DFT results

Task: estimate the r²SCAN result for HfLi2F6 [P-31m].
Answer: electron-phonon contribution to the band gap temperature coefficient at 300 K (fixed lattice) -2.12 meV/K, electron-phonon zero-point renormalization of the band gap (fixed lattice) -1398 meV and electron-phonon renormalization of the band gap at 300 K (fixed lattice) -1717 meV

Q: What does r²SCAN give for NbGaO4 [P2/c]?
A: The electron-phonon contribution to the band gap temperature coefficient at 300 K (fixed lattice) is -0.65 meV/K, the electron-phonon zero-point renormalization of the band gap (fixed lattice) is -520 meV and the electron-phonon renormalization of the band gap at 300 K (fixed lattice) is -616 meV.

Task: estimate the r²SCAN result for Al2SbAs [I-42d].
Answer: bandgap temperature coefficient dE_g/dT at 300 K -0.32 meV/K, zero-point motion correction to the bandgap -55 meV, band gap renormalization at 300 K -123 meV, band gap shift ΔEg at 300 K relative to 0 K -68 meV and orientationally averaged clamped-ion permittivity 9.40

Q: What does r²SCAN give for Nb6Mg3O11 [P-3m1] (remark: By 300 K the gap moves by over half of itself, which is too much for a theory of second order)?
A: The dE_g/dT due to thermal expansion at 300 K is 0.02 meV/K, the lattice expansion contribution to the zero-point renormalization of the band gap is 10 meV and the lattice-expansion term of the band-gap renormalisation at 300 K is 13 meV.

Task: estimate the r²SCAN result for Mg4Nb2O9 [P-3c1].
Answer: bandgap temperature coefficient dE_g/dT at 300 K -0.74 meV/K, zero-point motion correction to the bandgap -672 meV, band gap renormalization at 300 K -770 meV, band gap shift ΔEg at 300 K relative to 0 K -98 meV and orientationally averaged clamped-ion permittivity 3.80

Task: estimate the r²SCAN result for CaB4O7 [Pmn21].
Answer: bandgap temperature coefficient dE_g/dT at 300 K -0.85 meV/K, zero-point motion correction to the bandgap -919 meV, band gap renormalization at 300 K -1067 meV, band gap shift ΔEg at 300 K relative to 0 K -148 meV and orientationally averaged clamped-ion permittivity 3.00

Task: estimate the r²SCAN result for B-Ta2O5.
Answer: electron-phonon contribution to the band gap temperature coefficient at 300 K (fixed lattice) -0.56 meV/K, electron-phonon zero-point renormalization of the band gap (fixed lattice) -550 meV and electron-phonon renormalization of the band gap at 300 K (fixed lattice) -652 meV

Task: estimate the r²SCAN result for AlN [F-43m].
Answer: bandgap temperature coefficient dE_g/dT at 300 K -0.35 meV/K, zero-point motion correction to the bandgap -360 meV, band gap renormalization at 300 K -413 meV, band gap shift ΔEg at 300 K relative to 0 K -53 meV and orientationally averaged clamped-ion permittivity 4.30
In the lab, it shows an electronic permittivity of 4.2 (zinc blende).

Task: estimate the r²SCAN result for SrAl2O4 [P21].
Answer: dE_g/dT due to thermal expansion at 300 K -0.14 meV/K, lattice expansion contribution to the zero-point renormalization of the band gap -47 meV and lattice-expansion term of the band-gap renormalisation at 300 K -74 meV

Task: estimate the r²SCAN result for HfMgO3 [R3c].
Answer: bandgap temperature coefficient dE_g/dT at 300 K -1.05 meV/K, zero-point motion correction to the bandgap -659 meV, band gap renormalization at 300 K -826 meV, band gap shift ΔEg at 300 K relative to 0 K -167 meV and orientationally averaged clamped-ion permittivity 3.80

Q: What does r²SCAN give for MgKBr2Cl [P21/m]?
A: The electron-phonon contribution to the band gap temperature coefficient at 300 K (fixed lattice) is -1.53 meV/K, the electron-phonon zero-point renormalization of the band gap (fixed lattice) is -400 meV and the electron-phonon renormalization of the band gap at 300 K (fixed lattice) is -730 meV.

Q: What does r²SCAN give for TiRhBi [F-43m]?
A: The dE_g/dT due to thermal expansion at 300 K is -0.02 meV/K, the lattice expansion contribution to the zero-point renormalization of the band gap is -2 meV and the lattice-expansion term of the band-gap renormalisation at 300 K is -6 meV.

Q: What does r²SCAN give for BaSi6N8 [Imm2]?
A: The dE_g/dT due to thermal expansion at 300 K is 0.01 meV/K, the lattice expansion contribution to the zero-point renormalization of the band gap is -3 meV and the lattice-expansion term of the band-gap renormalisation at 300 K is 0.00 meV.

Task: estimate the r²SCAN result for stannite CdCu2GeS4.
Answer: electron-phonon contribution to the band gap temperature coefficient at 300 K (fixed lattice) -0.14 meV/K, electron-phonon zero-point renormalization of the band gap (fixed lattice) -53 meV and electron-phonon renormalization of the band gap at 300 K (fixed lattice) -76 meV

Q: What does r²SCAN give for α-Si3N4?
A: The dE_g/dT due to thermal expansion at 300 K is -0.01 meV/K, the lattice expansion contribution to the zero-point renormalization of the band gap is -14 meV and the lattice-expansion term of the band-gap renormalisation at 300 K is -14 meV.

Q: What does r²SCAN give for InBiSe3 [R3m]?
A: The electron-phonon contribution to the band gap temperature coefficient at 300 K (fixed lattice) is -0.29 meV/K, the electron-phonon zero-point renormalization of the band gap (fixed lattice) is -44 meV and the electron-phonon renormalization of the band gap at 300 K (fixed lattice) is -112 meV.

Q: What does r²SCAN give for Mg2TeS [I-42d]?
A: The dE_g/dT due to thermal expansion at 300 K is -0.05 meV/K, the lattice expansion contribution to the zero-point renormalization of the band gap is -26 meV and the lattice-expansion term of the band-gap renormalisation at 300 K is -28 meV.

Task: estimate the r²SCAN result for Cu2AgPS4 [Pmn21].
Answer: electron-phonon contribution to the band gap temperature coefficient at 300 K (fixed lattice) -0.28 meV/K, electron-phonon zero-point renormalization of the band gap (fixed lattice) -96 meV and electron-phonon renormalization of the band gap at 300 K (fixed lattice) -138 meV

Task: estimate the r²SCAN result for BaAuSeF [Cmme].
Answer: electron-phonon contribution to the band gap temperature coefficient at 300 K (fixed lattice) -0.30 meV/K, electron-phonon zero-point renormalization of the band gap (fixed lattice) -106 meV and electron-phonon renormalization of the band gap at 300 K (fixed lattice) -167 meV

Task: estimate the r²SCAN result for rock salt YN.
Answer: dE_g/dT due to thermal expansion at 300 K 0.04 meV/K, lattice expansion contribution to the zero-point renormalization of the band gap 9 meV and lattice-expansion term of the band-gap renormalisation at 300 K 17 meV

Task: estimate the r²SCAN result for CdAg2GeS4 [Pmn21].
Answer: electron-phonon contribution to the band gap temperature coefficient at 300 K (fixed lattice) -0.20 meV/K, electron-phonon zero-point renormalization of the band gap (fixed lattice) -82 meV and electron-phonon renormalization of the band gap at 300 K (fixed lattice) -109 meV

Q: What does r²SCAN give for BeHgSe2 [Pna21]?
A: The dE_g/dT due to thermal expansion at 300 K is -0.06 meV/K, the lattice expansion contribution to the zero-point renormalization of the band gap is -18 meV and the lattice-expansion term of the band-gap renormalisation at 300 K is -28 meV.

Q: What does r²SCAN give for Ba5Ta4O15 [P-3m1]?
A: The dE_g/dT due to thermal expansion at 300 K is 0.00 meV/K, the lattice expansion contribution to the zero-point renormalization of the band gap is 2 meV and the lattice-expansion term of the band-gap renormalisation at 300 K is 5 meV.

Q: What does r²SCAN give for Cd2Ge2AsP3 [C2]?
A: The dE_g/dT due to thermal expansion at 300 K is -0.09 meV/K, the lattice expansion contribution to the zero-point renormalization of the band gap is -29 meV and the lattice-expansion term of the band-gap renormalisation at 300 K is -41 meV.